Task: estimate the HSE06 hybrid DFT result for interstitial O near the interface of SiO2 on Si3N4 (5.5 Å into the amorphous SiO2 from interface 1, bonded to 2 Si at charge 0, bonded to 2 Si at charge -2) (remark: one site in one model; shallow levels aren't counted; the defect moves or rebonds away from this site; its depth differs with its charge).
Answer: stable charge with the Fermi level at the VBM of amorphous Si3N4 0.00 e and stable charge with the Fermi level at the CBM of amorphous Si3N4 -2 e